CGeSi (P3̄m1) by MS2 (remark: doubtful: it includes the strain energy of another functional's geometry) → formation energy 1.30 eV/atom
Cd₆Se₅Te (P3̄m1) by vdW-DF-cx (remark: doubtful: it includes the strain energy of another functional's geometry) → formation energy -0.44 eV/atom
Hf₃PtS₈ (P3̄m1) by TM (remark: doubtful: it includes the strain energy of another functional's geometry) → formation energy -1.35 eV/atom
ScPtNiGe₂ (I4̄m2) by r²SCAN (remark: doubtful: it includes the strain energy of another functional's geometry) → formation energy -0.64 eV/atom
AgAuS (Ima2) by rev-vdW-DF2 → formation energy -0.03 eV/atom
Cs₄TlBi₃ (Pmm2) by PET-MAD-S 1.6 (machine-learned potential) → formation energy -0.49 eV/atom
Sn₅Pb₄Si (Cm) by SevenNet-0 (machine-learned potential) → formation energy 0.20 eV/atom
Mn₃Ir₁₃ (Amm2) by PET-OMat-S (machine-learned potential) (remark: not the ground state) → formation energy -0.11 eV/atom